Cd at the Σ5 (210)[001] symmetric tilt grain boundary in fcc Al, substituting for Al 1.3 Å from the boundary plane, one solute atom per 0.89 nm² | r2SCAN (remark: this method missed its lab check) | solute segregation energy, referenced to a substitutional site in bulk Al (negative values favour segregation) -0.28 eV